Within MACE-MPA-0 (machine-learned potential), orthorhombic Ge2La3Ni3 [Cmcm] is found to have a lowest optical phonon frequency at Γ (imaginary shown as negative) of 25.54 cm^-1.